First-principles data

According to r²SCAN+rVV10, a neutral missing Te atom in trigonal LiGeSbTe₃ in P3m1 (under tellurium-rich conditions) has a formation enthalpy of 1.68 eV.

At the r2SCAN meta-GGA level, a (121̄)-oriented surface of monoclinic Sr₈AlHf₇N₁₆ in C2/m shows a γ_surf of 0.75 J/m².